Compound, Space group, Case, Functional, Remark, Result
the reactant complex of the gas-phase reaction Mo(MeCp)(CO)(NO) + SiH(OSiH3)3 → MoH(Si(OSiH3)3)(MeCp)(CO)(NO), -, singlet; second reactant: a molecular model of a hydride; surface modeled: silica, PBE0-D3(BJ)//ωB97X-D3(BJ), not checked against measurements, enthalpy at 298 K relative to the separated reactants -169.3 kJ/mol
clean Al(111), -, "band of the Ru-C stretch of CH2 bonded to C and Ru (mixed with the skeletal bend at C bonded to O and Ru; skeletal bend at Ru bonded to three Al and six C; the higher in wavenumber of 2 such; one mode per cell) at the reacting site after the step Ru(dmbd)(CO)3 → Ru(dmbd)(CO)2* + CO* (dmbd = 2,3-dimethylbutadiene), cell area 1.1 nm²", rev-vdW-DF2, not checked against measurements; the product may have lower forms, "infrared intensity (per cell, field normal to the surface) 1.0 km/mol"
monoclinic ZrO2, P21/c, "Cl on O's site next to interstitial F, charge +1, spin 1/2, on the O site with 3 Zr at a mean 2.09 Å, about C1 symmetry, nucleus: Zr with 7 O at 2.06 to 2.26 Å, 2.26 Å from the atom with the most spin", DD-PBE0 on HSE06 geometries, this charge is never the stable one; the isotropic part is numerically unsure by about 3 MHz; the isotropic part lacks core polarization, isotropic ⁹¹Zr hyperfine coupling a 7.35 MHz
bare Cu2O(111), -, "reaction Si2Cl6 → SiCl3* + SiCl3* (dissociative adsorption; SiCl3 = trichlorosilyl), 1.24 nm² supercell", HSE06-D3(BJ)//r²SCAN+rVV10, -, "calculated gap of the thin slab with its surface states (before the step) 2.05 eV; highest occupied level of the slab (before the step, relative to vacuum) -5.84 eV; lowest unoccupied level of the slab (before the step, relative to vacuum) -3.79 eV"
m-hafnium oxide, -, "nearest-neighbor N_O–Sn_Hf pair, charge +1, on the O site with 3 Hf at 2.04 to 2.14 Å, atom: N with 1 O at 1.51 Å, 1 Sn at 2.11 Å and 2 Hf at 2.20 Å, part of the defect", DFT (r2SCAN), -, Bader charge of N (ground state) -0.89 e
clean Si(100)-p(2×2) surface with asymmetric dimers, -, "surface Si atom (bonded to 3 Si, and to Cl of the adsorbate; 0.3 Å below the adsorbate-free surface's top heavy atom; one of 2 alike) beside reacted WCl5 (split into Cl3W (on Si) and 2 × Cl (on Si)), at a coverage of 0.85/nm²", r²SCAN+rVV10, other products may be lower, shortest bond length Si-Si 2.37 Å; longest bond length Si-Si 2.43 Å; bond length Si-Cl (to the adsorbate) 2.07 Å
anatase (titanium dioxide), -, "Sn_Ti, spin magnetic moments of 1 and 0 μB in charge states +1 and 0, respectively", DD-r²SCAN + one-dimensional multiphonon theory with HSE06 coupling, "the host also self-traps holes; from an extrapolated curve; such values missed their lab check badly, and real capture can be far faster", direct multiphonon capture cross-section at 300 K (hole capture at charge 0) 7.2e-15 cm²
zircon-type hafnium silicate, -, "nearest-neighbor P_Si–Si_Hf pair, charge 0, spin 1/2, about C1 symmetry, nucleus: O with 2 Si at 1.66 to 1.77 Å and 1 Hf at 2.29 Å, 1.77 Å from the atom with the most spin", DD-PBE0 on HSE06 geometries, -, isotropic ¹⁷O hyperfine coupling a -82.7 MHz; axial ¹⁷O hyperfine coupling b (A∥ = a + 2b) -8.37 MHz; quadrupole coupling eQVzz/h of ¹⁷O -5.06 MHz; net spin on the atom (in its Voronoi cell) 0.054 electrons
thermal atomic layer deposition of CoSi₂ on Co/Si-terminated CoSi₂(110) using Co(Me-amd)2 followed by Si₃H₈, -, "doses: 10 Pa for 2 s then 100 Pa for 10 s, with 5 s purges, Me-amd: N,N'-dimethylacetamidinate", a mean-field microkinetic model on r²SCAN+rVV10//rev-vdW-DF2 (worse than guessing on published processes), "this model missed its lab check; the model has no sink for the precursor's carbon, so any that stays limits growth; the precursor may be bound too weakly, as this method favours another spin; no growth of CoSi2, with solid C favoured; that may be false, as this functional puts deposition too far uphill", net Co growth per cycle (200 °C) 0.00 atoms/nm²; net Si growth per cycle (200 °C) 0.00 atoms/nm²; net Co growth per cycle (300 °C) 0.00 atoms/nm²; net Si growth per cycle (300 °C) 0.00 atoms/nm²
subsurface interstitial N under the Si-terminated MnP-type RhSi(011) surface, -, "axes b < a < c, the most weakly bound atom of an adsorbed layer of 10.1 N atoms/nm² (8 per cell), with the others left on the surface, most stable site up to 2.15 Å deep", rev-vdW-DF2, "this method missed its lab check on pure metals; a whole plane shifted sideways, so it may depend on the slab's size; in this small cell a structure with slid planes lies lower; reference state: metastable, as a structure with a displaced host atom lies over 1 eV lower", energy relative to N on the surface 0.01 eV
the gas-phase ligand exchange SiBr4 + BCl3 → SiBr3Cl + BBrCl2, -, -, transition-state theory with Eckart tunneling on PBE0-D3(BJ)//ωB97X-D3(BJ), not checked against measurements, "log10 of the rate constant in cm³ molecule⁻¹ s⁻¹ (100 °C, high-pressure limit) -33.0; log10 of the rate constant in cm³ molecule⁻¹ s⁻¹ (200 °C, high-pressure limit) -29.1; log10 of the rate constant in cm³ molecule⁻¹ s⁻¹ (300 °C, high-pressure limit) -26.6; log10 of the rate constant in cm³ molecule⁻¹ s⁻¹ (400 °C, high-pressure limit) -24.7"
the reaction RuH(PF3)2* → Ru(PF3)2* + H* on Al/Ru-terminated RuAl(110), -, -, r²SCAN+rVV10//rev-vdW-DF2, the same calculation in rev-vdW-DF2 missed its lab check; the saddle has no imaginary mode on a rigid slab; the slab's lower magnetic state isn't used, activation barrier from the adsorbed reactant 0.04 eV
bixbyite indium oxide, "Ia3̄, no. 206", "nearest-neighbor N_O–Zn_In pair, charge -1, spin 1/2, on the In site with 6 O at a mean 2.19 Å, about C1 symmetry, nucleus: In with 1 N at 2.16 Å and 5 O at 2.18 to 2.24 Å, 2.16 Å from the atom with the most spin", PBEsol on HSE06 geometries, the isotropic part lacks core polarization, isotropic ¹¹⁵In hyperfine coupling a -198 MHz; axial ¹¹⁵In hyperfine coupling b (A∥ = a + 2b) -2.22 MHz
Ga at the Σ5 (001) twist grain boundary in bcc Mo, -, one solute atom per 0.99 nm², RPBE, only its sign in r2SCAN was checked against measurements, Rice-Wang change in the work of separation per solute atom (negative if embrittling) (solute at its most stable site on either fracture surface) -1.05 eV
interstitial H near the interface of HfO2/SiO2 on Si(110), -, "1.2 Å into the Si from interface 1, the upper (110) face of Si against SiO2, bonded to 1 O at charge +1, bonded to 1 Si at charge -1", hybrid DFT (HSE06), one site in one model; its depth differs with its charge; this method missed its lab check; includes rebonding, mass-weighted displacement ΔQ between the charge states (+1/-1) 7.3 amu^½ Å
pentatitanium trisilicide (Ti₅Si₃), "P6₃/mcm, no. 193", chromium interstitial migration, optB86b-vdW on r²SCAN geometries, -, magnetic moment of Cr (at the transition state) 0 μB